Simulation summary

Crystal; Symmetry; System; Functional; Remark; Result; expt.
orthorhombic TiGe2(111)/hexagonal NiSb(10-11) stack; -; -; r²SCAN+rVV10; -; "ideal work of separation (W_sep) 2.19 J m⁻²; shortest interatomic distance across the interface 2.28 Å; contact potential difference V_CPD -0.00223 eV"; -
Y2Ga7; P-3m1; (11-20) surface; r2SCAN; -; surface energy 0.81 J m⁻²; -
R-3c InF3(01-12) on P63/mmc WSe2(0001); -; -; r²SCAN+rVV10 with HSE06 band edges; -; "valence band offset E_v(InF3) − E_v(WSe2) -5.41 eV; conduction band offset E_c(InF3) − E_c(WSe2) -0.386 eV"; -
Rh(001) on TiO2(101) (anatase structure); -; -; r²SCAN+rVV10 with HSE06 band edges; -; Φ_Bn 0.454 eV; Rh on TiO2 (rutile): Schottky barrier for electrons 0 eV (n-type, in hydrogen atmosphere)
cubic MgPd(100)/ferroelectric orthorhombic ZrO2(100) stack; -; -; r²SCAN+rVV10 with HSE06 band edges; this method failed a lab check: a barrier's change between two metals on one substrate; "Φ_Bn 0.832 eV; Φ_Bp 4.67 eV"; -
Pt(111)–1L-ZrS2 interface; -; -; r²SCAN+rVV10; -; "ideal work of separation (unrelaxed) 1.31 J m⁻²; sheet-to-surface distance 2.17 Å; contact work function 5.84 eV; E_vac(with sheet) − E_vac(without sheet) -0.311 eV"; -
cubic MgAu(110)/orthorhombic NaAlF4(010) stack; -; -; r²SCAN+rVV10 with HSE06 band edges; this method failed a lab check: a barrier's change between two metals on one substrate; "Φ_Bn 2.06 eV; Φ_Bp 7.23 eV"; -
cuprite Cu2O(111) covered by wurtz-stannite Cu2CdSiS4(110); -; -; r²SCAN+rVV10 with HSE06 band edges; -; "valence band offset E_v(Cu2CdSiS4) − E_v(Cu2O) -0.154 eV; conduction band offset E_c(Cu2CdSiS4) − E_c(Cu2O) 0.252 eV"; -
P63/mmc Nb4AlC3(0001) on P3121 GaAsO4(0001); -; -; r²SCAN+rVV10; -; "shortest interatomic distance across the interface 1.77 Å; dipole potential step across the interface -1.21 eV"; -
cubic CoGa(110)/tetragonal Pb2ZrTiO6(110) [perovskite (100)] stack; -; -; r²SCAN+rVV10; -; "shortest interatomic distance across the interface 2.01 Å; dipole potential step across the interface 1.00 eV"; -
CsCl-type TlCl(110) covered by cubic ZnS(110); -; -; r²SCAN+rVV10 with HSE06 band edges; -; "valence band offset E_v(ZnS) − E_v(TlCl) 0.555 eV; conduction band offset E_c(ZnS) − E_c(TlCl) 1.69 eV"; -
Ir3Co gate on a-HfO2; -; -; r²SCAN with HSE06 band edges; "a learned potential made the glass; doubtful"; Φ_Bp 3.18 eV; -
fcc Al(100)/tetragonal Rb2HgO2(001) stack, coincidence cell 2; -; -; r²SCAN+rVV10 with HSE06 band edges; this method failed a lab check: a barrier's change between two metals on one substrate; "Φ_Bn 2.64 eV; Φ_Bp 0.750 eV"; -
rhombohedral Al2O3(01-12) covered by orthorhombic TlI(010); -; -; r²SCAN+rVV10 with HSE06 band edges; -; "valence band offset E_v(TlI) − E_v(Al2O3) 2.36 eV; conduction band offset E_c(TlI) − E_c(Al2O3) -3.59 eV"; -
cubic YPd3(110)/orthorhombic MoO3(100) stack; -; -; r²SCAN+rVV10; -; "shortest interatomic distance across the interface 2.14 Å; dipole potential step across the interface -3.37 eV"; -
hexagonal Hf2S(10-12)/monoclinic MgWO4(11-1) stack; -; -; r²SCAN+rVV10; -; "shortest interatomic distance across the interface 1.99 Å; dipole potential step across the interface -0.378 eV"; -
hexagonal Ta4AlC3(0001)/trigonal Te(10-10) stack; -; -; r²SCAN+rVV10; this method failed a lab check: work of separation; ideal work of separation (W_sep) 2.90 J m⁻²; -
GaP–AlAs1−xPx (x = 0.75) heterointerface, strained to GaP (001); -; -; HSE06 + spin-orbit coupling; -; "conduction band offset E_c(AlAs0.25P0.75) − E_c(GaP) -0.607 eV; valence band offset E_v(GaP) − E_v(AlAs0.25P0.75) 0.364 eV; theoretical E_g(GaP) 2.22 eV; theoretical E_g(AlAs0.25P0.75) 1.98 eV"; -
tetragonal TaO2(100)/monoclinic Y2MoO6(110) stack; -; -; r²SCAN+rVV10 with HSE06 band edges; this method failed a lab check: a barrier's change between two metals on one substrate; "Φ_Bn 0.374 eV; Φ_Bp 2.96 eV"; -
tetragonal CaO2(001)/hexagonal MoSe2(0001) stack; -; -; r²SCAN+rVV10; -; "ideal work of separation (W_sep) 0.364 J m⁻²; shortest interatomic distance across the interface 2.99 Å; dipole potential step across the interface -0.0378 eV"; -
I4/mmm Hf3Te2(001) on Pm-3m VIr3(100); -; -; r²SCAN+rVV10; -; "ideal work of separation (W_sep) 2.53 J m⁻²; shortest interatomic distance across the interface 2.65 Å; contact potential difference V_CPD -1.11 eV"; -
tetragonal ZrH2(101)/hexagonal perovskite Ba5Ta4O15(0001) stack; -; -; r²SCAN+rVV10; this method failed a lab check: work of separation; ideal work of separation (W_sep) 0.453 J m⁻²; -
fcc Pb(100)/orthorhombic Bi2O2S(021) stack; -; -; r²SCAN+rVV10; -; "shortest interatomic distance across the interface 2.36 Å; dipole potential step across the interface 0.214 eV"; -
orthorhombic AlInN2(010) [wurtzite (10-10)]/monoclinic TaON(100) stack; -; -; r²SCAN+rVV10; -; "ideal work of separation (W_sep) 0.705 J m⁻²; shortest interatomic distance across the interface 2.20 Å; dipole potential step across the interface -0.818 eV"; -
tetragonal TaO2(100)/cubic Ar(111) stack; -; -; r²SCAN+rVV10; this method failed a lab check: work of separation; ideal work of separation (W_sep) 0.147 J m⁻²; -
cubic PbS(100) covered by orthorhombic BaCl2(100); -; -; r²SCAN+rVV10 with HSE06 band edges; -; "valence band offset E_v(BaCl2) − E_v(PbS) -3.75 eV; conduction band offset E_c(BaCl2) − E_c(PbS) 2.06 eV"; -
orthorhombic LaAsTe(101)/rock-salt MgO(100) stack; -; -; r²SCAN+rVV10; -; "ideal work of separation (W_sep) 0.443 J m⁻²; shortest interatomic distance across the interface 2.50 Å; dipole potential step across the interface 1.01 eV"; -
orthorhombic Co2Si(100)/orthorhombic K2S3(010) stack, coincidence cell 2; -; -; r²SCAN+rVV10; -; "shortest interatomic distance across the interface 2.11 Å; dipole potential step across the interface 0.307 eV"; -
hexagonal MoSe2(0001)/cubic MgAl2O4(111) stack; -; -; r²SCAN+rVV10; -; "ideal work of separation (W_sep) 0.774 J m⁻²; shortest interatomic distance across the interface 2.43 Å; dipole potential step across the interface 0.607 eV"; -
P4/nmm ThOTe(001) on P63/mmc WSe2(0001); -; -; r²SCAN+rVV10 with HSE06 band edges; -; "valence band offset E_v(ThOTe) − E_v(WSe2) -0.348 eV; conduction band offset E_c(ThOTe) − E_c(WSe2) -1.22 eV"; -
wurtz-stannite Cu2MgSiS4(010) covered by hexagonal AlN(10-10); -; -; r²SCAN+rVV10 with HSE06 band edges; -; "valence band offset E_v(AlN) − E_v(Cu2MgSiS4) -1.28 eV; conduction band offset E_c(AlN) − E_c(Cu2MgSiS4) 1.25 eV"; -
tetragonal SnO(001)/tetragonal AgTcO4(001) stack; -; -; r²SCAN+rVV10; -; "ideal work of separation (W_sep) 0.564 J m⁻²; shortest interatomic distance across the interface 2.89 Å; dipole potential step across the interface -1.58 eV"; -